Within DFT-r2SCAN, monoclinic Zr7Ba6CsO21 (space group P2/m, No. 10) is found to have a calculated band gap of 0.00 eV.
triclinic Nb5In4CuO20 (space group P-1, No. 2) was studied in DFT-r2SCAN (remark: the magnetic order is undecided), where its largest atom-resolved magnetic moment equals 0.05 Bohr magnetons and its saturation magnetization equals 0.00 T.
Within DD-RSH-CAM with spin-orbit coupling, CuHgZnBeAlTe5 (space group C2) is found to have a calculated bandgap difference (lowest direct − fundamental, DD-RSH-CAM) of 0.00 eV.
Within DFT-r2SCAN, the (001) surface of triclinic V3Pb3SrTlO12 (space group P-1, No. 2) is found to have an IP of 6.00 eV.
Within DFT-r2SCAN, trigonal Zr9Hf4N14 (space group P-3m1, No. 164) is found to have a weighted surface energy of the Wulff shape of 0.58 J m⁻², a Wulff area fraction of the main facet family of 79 %, a flatness of the minimum-surface-energy crystal shape of 6.9, a Wulff shape elongation of 1, a sphericity of the equilibrium crystal shape of 0.52 and a formation energy of a 5-nanometer particle of -1.772 eV atom⁻¹.
Within DFT-r2SCAN, rhombohedral Al4GaPd4 (space group R-3m, No. 166) is found to have a magnetic moment of 0.00 Bohr magnetons per atom.
Within r2SCAN+rVV10, MgBe3Te2Se2 (space group Pmn21) is found to have an energy above the lowest-energy combination of other phases of 57 meV atom⁻¹.
Within HSE06 with spin-orbit coupling where it matters, at 300 K, Ca3Al2As2P2 (space group C2/c) (carriers: holes) is found to have a m*_DOS,h (HSE06) of 0.43 m₀.